First-principles data

* fluorinated monoclinic HfO₂(1̄11) surface (18.3 F/nm²), surface F atom (bonded to 2 Hf; 0.3 Å below the adsorbate-free surface's top heavy atom; one of 2 alike) beside intact adsorbed SiMe3(OMe), coverage 0.76 per nm²: r2SCAN+rVV10 (remark: the surface is metastable, as it has a lower form; a bond of the surface opens) length of the shortest fluorine–hafnium bond 1.97 Å, maximum bond distance r_max(F–Hf) 2.45 Å